{"compound": "ZrO2:Ge (Pca2₁, Ge on 6.25% of cation sites)", "system": "(001) film, equibiaxial strain -3%, one SQS realization, cell contents Zr30Ge2O64", "method": "LDA", "remark": "not checked against measurements", "cell parameter a [Å]": 5.071, "lattice constant b [Å]": 4.848, "unit-cell edge c [Å]": 5.127}
{"compound": "Nd-doped layered hexagonal AlN (16.7% of cation sites, layers held flat)", "system": "fully relaxed Al40Nd8N48 supercell, one special quasi-random structure", "method": "PBEsol", "remark": "not checked against measurements", "cell parameter a [Å]": 3.440, "unit-cell edge c [Å]": 4.434}